First-principles data

Task: estimate the PET-OMAD-S (machine-learned potential) result for Ba₂ZrTiO₆ (space group P4mm) ((110)-plane biaxial strain: +3%).
Answer: volume 14.2 Å³/atom

Task: estimate the PBE result for YReOs₂Si₂ (space group Cmmm).
Answer: longest distance from Os to its first shell of neighbours 2.786 Å

Task: estimate the HSE06@PBE result for BaHfSi₃O₉ (space group P6̄c2).
Answer: theoretical smallest direct gap 6.726 eV

Task: estimate the PET-OMAD-S (machine-learned potential) result for AlB2P2As (space group Imm2) (-2% uniaxial strain along [010]).
Answer: energy relative to the unstrained cell 3.597 meV/atom and uniaxial stress, positive in tension -3.970 GPa